DFT results

## Al (space group Fm-3m, no. 225), P replacing Al at the coherent twin interface with (111) twin plane, ΔE = E(site) − E(bulk site)
r²SCAN (VASP) results
remark: not checked against measurements; a lower structure may be missing
site energy at 0.0 Å from the fault center (hexagonal stacking): -0.066 eV
relative energy of the site with local cubic stacking at a distance of 2.3 Å from the middle of the fault: -0.048 eV
relative energy of the site with local cubic stacking at a distance of 4.6 Å from the middle of the fault: -0.026 eV
relative energy of the site with local cubic stacking at a distance of 6.9 Å from the middle of the fault: -0.016 eV

## AlSb (space group F-43m, no. 216), substitutional Sn on the Sb site at the (111) intrinsic stacking fault, net charge -1, measured from its energy in the bulk on whichever side of the polar fault is lower in energy
r²SCAN (VASP) results
remark: not checked against measurements; uncertain by about 0.005 eV from the potential step across the fault
relative defect energy ΔE at a hexagonal (h) site 0.5 Å from the fault mid-plane towards the anion-polar face: 0.009 eV
site energy at 3.1 Å from the fault center toward the cation face (hexagonal stacking): 0.006 eV
site energy at 4.0 Å from the fault center toward the anion face (cubic stacking): 0.005 eV
site energy at 11.2 Å from the fault center toward the anion face (cubic stacking): -0.001 eV

## InP (space group F-43m), Sc on In's site at the coherent twin boundary on (111), a rotation twin, charge 0, relative to its site in the bulk
r²SCAN (VASP) results
remark: not checked against measurements
relative defect energy ΔE at a hexagonal (h) site 1.3 Å from the fault mid-plane towards the anion-polar face: -0.031 eV
site energy at 2.1 Å from the fault center toward the cation face (cubic stacking): -0.023 eV
site energy at 4.7 Å from the fault center toward the anion face (cubic stacking): -0.005 eV
site energy at 5.6 Å from the fault center toward the cation face (cubic stacking): 0.001 eV

## Ge (space group P6_3/mmc, no. 194), Si_Ge at the (0001) I3 (T2) stacking fault, net charge 0, measured from its energy on the bulk site
r²SCAN (VASP) results
remark: not checked against measurements
site energy at 1.2 Å from the fault center (hexagonal stacking): 0.007 eV
relative energy of the site with local cubic stacking at a distance of 2.1 Å from the middle of the fault: -0.010 eV
relative energy of the site with local cubic stacking at a distance of 4.5 Å from the middle of the fault: -0.010 eV
site energy at 5.3 Å from the fault center (hexagonal stacking): 0.005 eV
site energy at 11.1 Å from the fault center (hexagonal stacking): 0.000 eV

## Cu (space group Fm-3m), solute Mn on the (100) surface, unreconstructed, with the step along [011], on the vicinal (9 -1 1) surface with terraces 11.4 Å wide, one Mn per 7.6 Å of step, relative to Mn in place of a top-layer Cu atom in the terrace's middle
RPBE on rescaled PBEsol geometries results
remark: not checked against measurements
site energy for substitution of a step-edge Cu atom: 0.09 eV
site energy for substitution of a top-layer Cu atom at the foot of the step: -0.04 eV
site energy of the solute adsorbed at the step, with a bulk reservoir for the extra copper atom: 0.31 eV
site energy as a terrace adatom (extra Cu atom referenced to the bulk): 0.79 eV

## Ru (space group Fm-3m, no. 225), interstitial carbon at an intrinsic stacking fault on the (111) plane, relative to the most stable bulk site
RPBE on rescaled r²SCAN geometries (VASP) results
remark: not checked against measurements
E_site at d = 2.3 Å from the fault center (next to 6 Ru): 0.926 eV
E_site at d = 4.3 Å from the fault center (next to 6 Ru): 0.091 eV

## SiC (space group P6_3mc, no. 186), one Ge atom replacing one C atom at the (5,3)-type triple Shockley SF on (0001), polytype: 4H, Zhdanov order: towards the Si face, charge: 0, reference: same defect at the cubic site in bulk
HSE06 on r²SCAN geometries (VASP) results
remark: not checked against measurements
site energy at 0.9 Å from the fault center toward the cation face (cubic stacking): 0.007 eV
site energy at 1.6 Å from the fault center toward the anion face (cubic stacking): 0.025 eV
site energy at 3.5 Å from the fault center toward the cation face (hexagonal stacking): 0.001 eV

## GaAs (space group F-43m, no. 216), substitutional S on the As sublattice at an anti-phase boundary on (110), laterally shifted from the ideal geometry, q = +1, referenced to the corresponding bulk site
PBEsol on rescaled r²SCAN geometries (VASP) results
remark: not checked against measurements; the reference site may not be converged
site energy ΔE with a coordination shell of 1 As and 3 Ga, 1.1 Å from the central plane of the planar defect: 0.414 eV
E_site at d = 3.0 Å from the fault center (next to 4 Ga): -0.075 eV